Q: What does r2SCAN+rVV10 give for SrCu2Sb2O4Se2 (I4/mmm, tetragonal)?
A: The interband ε2 (0.5 eV) is 6.0, the interband ε2 (0.75 eV) is 10, the interband ε2 (1 eV) is 8.3, the interband ε2 (1.25 eV) is 6.5, the interband ε2 (1.5 eV) is 4.0 and the interband ε2 (2 eV) is 0.88.

Task: estimate the r2SCAN meta-GGA result for ScPd3Al2 (P4/mmm, tetragonal).
Answer: interband ε2 (3 eV) 7.6 and interband ε2 (5 eV) 8.2

Task: estimate the r2SCAN meta-GGA result for AgAu5Zn3 (P63/mcm).
Answer: interband ε2 (0.5 eV) 81, interband ε2 (0.75 eV) 18, interband ε2 (1 eV) 11, interband ε2 (1.25 eV) 13, interband ε2 (1.5 eV) 12 and interband ε2 (2 eV) 7.3

Task: estimate the r2SCAN meta-GGA result for Mg2CuAu8 (Immm, orthorhombic).
Answer: interband ε2 (3 eV) 6.9 and interband ε2 (5 eV) 4.3

Q: What does r2SCAN meta-GGA give for La2Pd2Sn (Immm, orthorhombic)?
A: The interband ε2 (0.5 eV) is 40, the interband ε2 (0.75 eV) is 28, the interband ε2 (1 eV) is 28, the interband ε2 (1.25 eV) is 29, the interband ε2 (1.5 eV) is 25 and the interband ε2 (2 eV) is 18.

Q: What does r2SCAN meta-GGA give for La4AgAl (P21/m, monoclinic)?
A: The interband ε2 (0.5 eV) is 77, the interband ε2 (0.75 eV) is 54, the interband ε2 (1 eV) is 44, the interband ε2 (1.25 eV) is 37, the interband ε2 (1.5 eV) is 30 and the interband ε2 (2 eV) is 22.

Task: estimate the r2SCAN meta-GGA result for Sc5O7 (C2/m).
Answer: interband ε2 (3 eV) 0.24 and interband ε2 (5 eV) 0.70

Task: estimate the r2SCAN meta-GGA result for TaNi7P2 (I4/mmm).
Answer: interband ε2 (3 eV) 17 and interband ε2 (5 eV) 7.0

Task: estimate the r2SCAN+rVV10 result for Ca2IrGa (R3m, rhombohedral).
Answer: interband ε2 (3 eV) 5.8 and interband ε2 (5 eV) 3.1

Task: estimate the r2SCAN meta-GGA result for Mg2NiZn2 (C2/c, monoclinic).
Answer: interband ε2 (0.5 eV) 111, interband ε2 (0.75 eV) 69, interband ε2 (1 eV) 42, interband ε2 (1.25 eV) 30, interband ε2 (1.5 eV) 25 and interband ε2 (2 eV) 22

Q: What does r2SCAN meta-GGA give for Ta6MoIr (I4/mmm, tetragonal)?
A: The interband ε2 (0.5 eV) is 43, the interband ε2 (0.75 eV) is 35, the interband ε2 (1 eV) is 34, the interband ε2 (1.25 eV) is 36, the interband ε2 (1.5 eV) is 31 and the interband ε2 (2 eV) is 22.

Task: estimate the r2SCAN meta-GGA result for La2RhPt6B (R-3m, rhombohedral).
Answer: interband ε2 (3 eV) 12 and interband ε2 (5 eV) 7.9

Task: estimate the r2SCAN meta-GGA result for Sc4SnO (C2/c, monoclinic).
Answer: interband ε2 (3 eV) 11 and interband ε2 (5 eV) 7.9

Q: What does r2SCAN meta-GGA give for CuZn2Ga6 (R3)?
A: The interband ε2 (3 eV) is 7.8 and the interband ε2 (5 eV) is 2.6.

Q: What does r2SCAN meta-GGA give for Ca3ScPd4 (P4/mmm, tetragonal)?
A: The interband ε2 (0.5 eV) is 47, the interband ε2 (0.75 eV) is 55, the interband ε2 (1 eV) is 45, the interband ε2 (1.25 eV) is 28, the interband ε2 (1.5 eV) is 14 and the interband ε2 (2 eV) is 7.2.

Task: estimate the r2SCAN meta-GGA result for LaSc2Au4Al (R-3m, rhombohedral).
Answer: interband ε2 (3 eV) 8.4 and interband ε2 (5 eV) 7.2

Task: estimate the r2SCAN meta-GGA result for Zn2InGa6 (P4/mmm, tetragonal).
Answer: interband ε2 (0.5 eV) 188, interband ε2 (0.75 eV) 116, interband ε2 (1 eV) 77, interband ε2 (1.25 eV) 58, interband ε2 (1.5 eV) 43 and interband ε2 (2 eV) 21

Task: estimate the r2SCAN meta-GGA result for Zr8Cu (I4/mmm, tetragonal).
Answer: interband ε2 (3 eV) 17 and interband ε2 (5 eV) 7.3

Task: estimate the r2SCAN meta-GGA result for Sc2ZrPd4Ge4 (Immm, orthorhombic).
Answer: interband ε2 (0.5 eV) 35, interband ε2 (0.75 eV) 24, interband ε2 (1 eV) 24, interband ε2 (1.25 eV) 30, interband ε2 (1.5 eV) 23 and interband ε2 (2 eV) 18

Q: What does r2SCAN meta-GGA give for La3Pd6Ag2 (Im-3m, cubic)?
A: The interband ε2 (3 eV) is 13 and the interband ε2 (5 eV) is 8.0.

Task: estimate the r2SCAN meta-GGA result for Pd3Se4 (Fd-3m, cubic).
Answer: interband ε2 (3 eV) 10 and interband ε2 (5 eV) 4.9

Task: estimate the r2SCAN meta-GGA result for Zr5Mo (P4/mmm).
Answer: interband ε2 (3 eV) 18 and interband ε2 (5 eV) 9.9

Q: What does r2SCAN meta-GGA give for Sc3Ag2Ga (P4/mmm, tetragonal)?
A: The interband ε2 (0.5 eV) is 68, the interband ε2 (0.75 eV) is 32, the interband ε2 (1 eV) is 22, the interband ε2 (1.25 eV) is 22, the interband ε2 (1.5 eV) is 19 and the interband ε2 (2 eV) is 13.

Q: What does r2SCAN+rVV10 give for La6SiSb2S3 (C2/m, monoclinic)?
A: The interband ε2 (0.5 eV) is 5.9, the interband ε2 (0.75 eV) is 3.1, the interband ε2 (1 eV) is 3.8, the interband ε2 (1.25 eV) is 5.7, the interband ε2 (1.5 eV) is 6.8 and the interband ε2 (2 eV) is 6.2.

Task: estimate the r2SCAN meta-GGA result for Yb2S3 (R-3c, rhombohedral).
Answer: interband ε2 (0.5 eV) 24, interband ε2 (0.75 eV) 14, interband ε2 (1 eV) 6.8, interband ε2 (1.25 eV) 4.5, interband ε2 (1.5 eV) 3.2 and interband ε2 (2 eV) 1.3

Q: What does r2SCAN meta-GGA give for CaCuAuGa2 (I-4m2)?
A: The interband ε2 (0.5 eV) is 52, the interband ε2 (0.75 eV) is 27, the interband ε2 (1 eV) is 27, the interband ε2 (1.25 eV) is 16, the interband ε2 (1.5 eV) is 12 and the interband ε2 (2 eV) is 11.

Task: estimate the r2SCAN meta-GGA result for Y3ZrP4 (Cmmm, orthorhombic).
Answer: interband ε2 (0.5 eV) 1.2, interband ε2 (0.75 eV) 1.7, interband ε2 (1 eV) 2.0, interband ε2 (1.25 eV) 5.0, interband ε2 (1.5 eV) 6.2 and interband ε2 (2 eV) 8.5

Task: estimate the r2SCAN+rVV10 result for 1T-TaS2.
Answer: interband ε2 (3 eV) 3.1 and interband ε2 (5 eV) 5.8

Q: What does r2SCAN meta-GGA give for InGa (Pmmn)?
A: The interband ε2 (3 eV) is 5.4 and the interband ε2 (5 eV) is 0.98.

Task: estimate the r2SCAN meta-GGA result for W5N6 (P63/mcm, hexagonal).
Answer: interband ε2 (0.5 eV) 22, interband ε2 (0.75 eV) 14, interband ε2 (1 eV) 14, interband ε2 (1.25 eV) 17, interband ε2 (1.5 eV) 19 and interband ε2 (2 eV) 18

Task: estimate the r2SCAN+rVV10 result for ZrAs2Se (P4mm).
Answer: interband ε2 (3 eV) 12 and interband ε2 (5 eV) 9.5

Q: What does r2SCAN meta-GGA give for Heusler Fe2TiSn?
A: The interband ε2 (3 eV) is 18 and the interband ε2 (5 eV) is 11.